Computed values

The band of the wag of SiH2 bonded to C and Ge (mixed with the rock of CH3 bonded to Si; Si-C stretch of CH3 bonded to Si; one mode per cell) at the reacting site after the step SiH3CH3(g) → SiH2CH3* + H* (at neighbouring atoms of two dimers in one row (bare Ge and bare Ge)) on clean Si(001)-2×1 (2.4 nm² cell) was studied in r2SCAN+rVV10 (remark: the product may have lower forms), where its relative contribution of the named vibration to the band equals 43 %.
Within r2SCAN+rVV10, the band of the bend of OH bonded to Hf and Si (mixed with the Si-O stretch of OH bonded to Si; bend of OH bonded to Si; the higher in wavenumber of 2 such; 2 modes per cell) at the reacting site before the step Hf-O-H* + ZnEt2 → Hf-O-ZnEt* + C2H6 (earlier: HfCl4 binds at O-H and loses Cl as HCl, then H2O replaces the grafted group's Cl with OH, releasing HCl (three times)) on SiO2(101) (α-cristobalite, 4.9 single silanols/nm²) (1.6 nm² cell) is found to have a relative contribution of the named vibration to the band of 36 %.
Within r2SCAN+rVV10, the band of the antisymmetric deformation of CH3 bonded to C (4 modes per cell) at the reacting site after the step Ru(dmbd)(CO)3 → Ru(dmbd)(CO)2* + CO (dmbd = 2,3-dimethylbutadiene) on β-Si3N4(0001) with 6.0 NH2 and 6.0 NH per nm² (1.5 nm² cell) (remark: the product may have lower forms) is found to have a relative contribution of the named vibration to the band of 75 %.